Calculated properties

- Mo2C (Pbcn), In substitutional on C, rich limits from the elemental reference phases or the onset of spontaneous vacancy formation, neglecting secondary compound phases: RPBE on r2SCAN geometries (remark: not checked against measurements) solution energy (Mo-rich, In from bulk In) 7.27 eV, solution energy (C-rich, In from bulk In) 7.82 eV
- gas-phase reaction B(CH3)3 + N2H4 → B(CH3)2(NHNH2) + CH4: CCSD(T)//ωB97X-D3(BJ) (remark: the same calculation in ωB97M-V missed its lab check on activation energies) activation enthalpy at 298 K (from separated reactants, singlet path) 84.8 kJ/mol
- low-density a-InGaZnO4 (ρ = 5.24 g/cm³), O atom (bonded to 2 In and 2 Zn; 2.57 Å from the defect) at an O vacancy holding one H (charge -1; as H on metal; the missing O was bonded to 2 In and 1 Zn; nearest metals In at 1.5 Å, In at 1.8 Å, Zn at 2.1 Å, Ga at 3.3 Å and Zn at 3.5 Å): LAK on r2SCAN geometries (remark: such values missed their lab check; a learned potential made the glass; it may ionize in a larger cell; metals trap two of the electrons, and in HSE06 such forms are almost never as stable as charge +1) quadrupole coupling C_Q of ¹⁷O -2.09 MHz
- gaseous Fe2(hmds)2(NHtBu)2, from the crystal with space group P21/c, 2 formula units per primitive cell, an ordered model of a disordered crystal: rev-vdW-DF2 (remark: the crystal's bond lengths may be wrong, to judge by measurements) dipole moment 0.00 D, mean Fe-N bond length 1.943 Å, mean bridged Fe-Fe distance 2.448 Å
- O vacancy near the interface of orthorhombic HfO2(100) on amorphous SiO2, depth 4.5 Å in o-HfO2 (from interface 1), 3-fold Hf-coordinated site: TASK (remark: one site in one model; shallow levels aren't counted; a nearby site is lower; a lower state of another sort isn't counted) stable charge with the Fermi level at the VBM of orthorhombic HfO2 2 e, stable charge with the Fermi level at the CBM of orthorhombic HfO2 -2 e
- amorphous indium gallium zinc oxide with an atomic ratio of In:Ga:Zn = 2:1:2, O atom (neighbours Ga at 1.84 Å (which has 4 O), Zn at 1.92 Å (4 O), Zn at 2.04 Å (4 O), Zn at 2.39 Å (4 O); 2.91 Å from the defect) at an O vacancy holding one H (charge -1; as H on metal; the missing O was bonded to 1 In, 1 Ga and 1 Zn; nearest metals Ga at 1.5 Å, Zn at 1.9 Å, In at 2.0 Å, Zn at 3.4 Å and Zn at 3.7 Å): DFT (r2SCAN) (remark: such values missed their lab check; a learned potential made the glass; it may ionize in a larger cell; metals trap two of the electrons, and in HSE06 such forms are almost never as stable as charge +1) quadrupole coupling C_Q of ¹⁷O -3.60 MHz, field-gradient asymmetry η 0.42
- ZrSi (Cmcm), vacancy–O complex (V_Zr–O_i): LAK + defect scattering theory (remark: not checked against measurements) residual resistivity in the dilute limit (averaged over directions) 73.4 μΩ cm per at.%
- amorphous In-Ga-Zn oxide (In:Ga:Zn = 1:2:1), O atom (bonded to 2 Ga; 3.51 Å from the defect) at an O vacancy holding two H (charge 0; as two H on metals; the missing O was bonded to 2 In, 1 Ga and 1 Zn; nearest metals Zn at 2.1 Å, In at 2.2 Å, Ga at 2.3 Å, In at 2.4 Å and In at 3.3 Å): LAK on r2SCAN geometries (remark: such values missed their lab check; a learned potential made the glass) quadrupole coupling C_Q of ¹⁷O -4.44 MHz
- CuAu-I ordered In0.5Ga0.5As, H–vacancy complex (H_i–V_In), In and Ga in alternate (001) planes (the real alloy is mostly random), charge -1, Cs symmetry, local vibrational mode: the highest of 3, mainly a stretch of As-H: PBEsol at r2SCAN's lattice harmonic wavenumber (64-site cell, one k-point) 1914 cm-1
- Hf0.5Zr0.5O2/SiO2 on Si(001), Si atom (bonded to 3 Si at 2.39 to 2.44 Å; 0.0 Å from the defect's centre; 0.2 Å into the Si from the Si/SiO2 interface at the channel's upper face) at a Si dangling bond (backed by three Si) (charge -1; 0.2 Å into the Si from the Si/SiO2 interface at the channel's upper face) in a stack: r2SCAN ΔSCF on HSE06 geometries (remark: atoms' shifts narrowly missed their lab check; one small model of the interface; the frozen core made Si's shifts 12% too large in test molecules) core-level Si 2p binding-energy shift (relative to the same atom without the defect) -1.47 eV
- GaSb, Ga-on-Sb antisite, spin state with total moment 1 μB for defect charge -1 and 0 μB for defect charge -2: hybrid DFT (HSE06) (remark: depends on the cell's size; from an extrapolated curve; such values missed their lab check) relaxation energy (charge -1, from the geometry of charge -2) 0.05 eV, Huang Rhys factor (charge -1, from the geometry of charge -2) 4.2
- amorphous ternary oxide containing indium and gallium in a mole ratio of 1 to 5, O atom (bonded to 1 In and 1 Ga; 3.58 Å from the defect) at an O vacancy with one H 2.9 Å away (charge -1; as H on metal; the missing O was bonded to 4 Ga; the metals nearest to the vacant site are Ga at 1.4 Å, Ga at 1.5 Å, Ga at 2.4 Å, Ga at 3.5 Å and Ga at 3.8 Å): DFT (r2SCAN) (remark: such values missed their lab check; a learned potential made the glass; metals trap two of the electrons, and in HSE06 such forms are almost never as stable as charge +1) quadrupole coupling C_Q of ¹⁷O 5.03 MHz, field-gradient asymmetry η 0.56
- amorphous SiO2 slab bearing 1.4 free OH groups per square nanometer, one impact of a neutral 50 eV Ar atom, 75° from the surface normal, b = 1.09 Å from O (0.7 Å below top) and b = 0.87 Å from Si (1.7 Å below top), T_slab = 0 K, depth below the uppermost host atom, negative above: r2SCAN molecular dynamics (remark: one trajectory, not a mean; a learned potential made the glass) depth of the projectile (at 0.8 fs) -3.36 Å, depth of the projectile (at 5 fs) -3.20 Å, depth of the projectile (at 9.2 fs) -3.03 Å, depth of the projectile (at 13.4 fs) -2.86 Å, depth of the projectile (at 17.6 fs) -2.69 Å, depth of the projectile (at 21.7 fs) -2.53 Å
- reaction 13/5 Ti5Si3(s) + SiH3Cl(g) → 11/5 Ti5Si4(s) + 1/2 TiCl2(s) + 3/2 TiH2(s): optB88-vdW//rev-vdW-DF2 (remark: not checked against measurements) electronic reaction energy -3.29 eV, reaction free energy with each gas at 1 bar (200 °C) -2.14 eV, reaction free energy with each gas at 1 bar (300 °C) -1.91 eV, reaction free energy with each gas at 1 bar (400 °C) -1.69 eV
- slab model of the tetragonal Hf0.5Zr0.5O2 (101) surface (P42/nmc, free-standing, 6 cation layers), indexed on a 3.6 × 3.6 × 5.2 Å cell, Hf and Zr in alternate planes, 1×2 cell, bare, doped with 2 La for Hf and 1 O vacancy per 90 Å² cell, dopants in the middle layers: r2SCAN+rVV10 (remark: not checked against measurements; the doped film is only metastable) mean change on doping in the bond vectors of cation layer 1 (counted from the face with the higher vacuum level before doping) 0.10 Å, mean change on doping in the bond vectors of cation layer 2 (counted from the face with the higher vacuum level before doping) 0.10 Å, mean change on doping in the bond vectors of cation layer 3 (counted from the face with the higher vacuum level before doping) 0.16 Å, mean change on doping in the bond vectors of cation layer 4 (counted from the face with the higher vacuum level before doping) 0.38 Å, mean change on doping in the bond vectors of cation layer 5 (counted from the face with the higher vacuum level before doping) 0.26 Å, mean change on doping in the bond vectors of cation layer 6 (counted from the face with the higher vacuum level before doping) 0.20 Å
- Al2O3 on GaN(0001), N atom (bonded to 4 Ga at 1.90 to 1.95 Å; 3.2 Å from the defect's centre; 1.7 Å into the GaN from the interface at the Ga face (0001) of GaN) at an N vacancy with added O (charge +1; 1.5 Å into the GaN from the interface at the Ga face (0001) of GaN) in a stack: r2SCAN ΔSCF on HSE06 geometries (remark: atoms' shifts narrowly missed their lab check; one small model of the interface; the glass has partly ordered) core-level N 1s binding-energy shift (relative to the same atom without the defect) 0.50 eV
- gas-phase reaction SiH3OCH3 + H2 → SiH4 + CH3OH: CCSD(T)//ωB97X-D3(BJ) reaction enthalpy at 298 K 76.0 kJ/mol
- Cl-substituted monolayer MoS2 (2.9 Cl per nm² on S sites), recoil ejection of Mo from the surface, outward kick perpendicular to the surface on the Mo atom (4 Mo-S plus 2 Mo-Cl surface bonds, 1.90 Å below the top atom), 1.40 nm² supercell at 0 K: r2SCAN+rVV10 on r2SCAN geometries (remark: not checked against measurements) frozen-atom removal energy (to take neutral Mo far away with every atom frozen) 9.27 eV
- monoclinic HfO2 (P21/c), N on O's site next to N on O's site, on the O site with 4 Hf neighbours at a mean 2.20 Å and the O site with 4 Hf neighbours at a mean 2.20 Å, net spin 0 μB at charge 0 and 1 μB at charge -1, in a metastable form at charge 0: HSE06 + one-dimensional multiphonon theory (remark: one charge is never the lowest (negative U); a lower electronic state was found; the carrier changes its orbital on the way; from an extrapolated curve; other routes probably dominate; such values missed their lab check badly, and real capture can be far faster) direct multiphonon capture cross-section at 300 K (electron capture at charge 0) 4.1e-19 cm², direct multiphonon capture cross-section at 150 K (electron capture at charge 0) 6e-19 cm², direct multiphonon capture cross-section at 450 K (electron capture at charge 0) 3.1e-19 cm², direct multiphonon capture coefficient at 300 K (electron capture at charge 0) 3.8e-12 cm³/s, activation energy of the capture cross-section near 300 K (electron capture at charge 0) -0.02 eV
- AlN (F-43m), pure shear stress on the (111) plane in the [-1-12] direction: DFT (r2SCAN) (remark: past the first instability in r2SCAN) distance between the Al-N neighbours that the load stretches most (at 42% shear strain) 2.052 Å
- Cl on O's site in amorphous Ga-Zn oxide (Ga:Zn = 1:5), at an O site originally bonded to Zn at 1.90 Å, Zn at 1.95 Å, Zn at 1.99 Å, Zn at 2.06 Å: HSE06 (relaxed in HSE06) (remark: a learned potential made the glass; not checked against measurements; one site in one model) Fermi level, counted upwards from the conduction band minimum, at which the ion takes two electrons and parts into a neutral O vacancy and a distant ion (charge +1) 0.32 eV
- uncovered (111) face of rhodium, band of the antisymmetric Si-C stretch of CH3 bonded to Si (mixed with the rock of CH3 bonded to Si; 2 modes per cell) at the reacting site after the step SiMe3(NMe2) → SiMe3* + NMe2*, 1.0 nm² surface cell: r2SCAN+rVV10 (remark: the product may have lower forms) mean length of the stretching bonds 1.892 Å, Cartesian force constant between the bond's two atoms (along the bond) 12.7 eV/Å², share of the named motion in the band 56 %
- gas-phase dissociative ionization e⁻ + HfF(NMe2)2 → HfF(NMe2) + NMe2⁺ (rearranged) + 2 e⁻: ωB97M-V//ωB97X-D3(BJ) (remark: not checked against measurements) thermochemical threshold energy at 0 K 9.48 eV
- HF2⁻-mediated Ge–Si bond scission in the SiGe model cluster GeH2(SiH3)-SiH3 in water, 1 additional explicit water molecule(s), etchant 1 mol/L, direct mechanism without adduct: DLPNO-CCSD(T)/CBS//B3LYP-D4 plus ωB97M-V/SMD solvation (remark: this method missed its lab check; with so few waters the separated reactants lie too high, so the etchant seems too reactive) Gibbs energy of the reactant complex relative to the separated reactants (25 °C) 34.0 kJ/mol, Gibbs energy of the transition state relative to the separated reactants (Si-F forms, Ge-F forms, Ge-Si breaks and H transfer, 25 °C) 172.3 kJ/mol, Gibbs energy of the product complex relative to the separated reactants (25 °C) 39.1 kJ/mol